Simulation summary

| compound | symmetry | theory | result |
|---|---|---|---|
| Pr2AlGe6 | C2/m | DFT (r2SCAN) | Pr 5d electron count per atom (filled states) 2.3; barycentre of the filled part of the Pr 5d band referenced to the Fermi energy -2.84 eV; Al 3p electron count per atom (filled states) 1.9; barycentre of the filled part of the Al 3p band referenced to the Fermi energy -4.97 eV; Ge 4s electron count per atom (filled states) 1.3; barycentre of the filled part of the Ge 4s band referenced to the Fermi energy -8.91 eV |
| Sr2ZnGe2Si | P6_3/mmc | DFT (r2SCAN) | Si 3p electron count per atom (filled states) 4.3; barycentre of the filled part of the Si 3p band referenced to the Fermi energy -2.22 eV |
| Ti2CoB2 | Cmmm | DFT (r2SCAN) | Ti 3d electron count per atom (filled states) 2.9; barycentre of the filled part of the Ti 3d band referenced to the Fermi energy -2.29 eV; Co 3d electron count per atom (filled states) 7.7; barycentre of the filled part of the Co 3d band referenced to the Fermi energy -2.38 eV; B 2p electron count per atom (filled states) 2.7; barycentre of the filled part of the B 2p band referenced to the Fermi energy -3.96 eV |
| Fe5Ni6Zn | Immm | DFT (r2SCAN) | Fe 3d electron count per atom (filled states) 6.7; barycentre of the filled part of the Fe 3d band referenced to the Fermi energy -3.18 eV; Ni 3d electron count per atom (filled states) 8.8; barycentre of the filled part of the Ni 3d band referenced to the Fermi energy -2.36 eV; Zn 3d electron count per atom (filled states) 9.9; barycentre of the filled part of the Zn 3d band referenced to the Fermi energy -7.59 eV |